BeZn$_3$S$_4$ [I$\bar{4}$2m], (100) surface, 10.5 Å film by r2SCAN meta-GGA → ionization energy 6.64 eV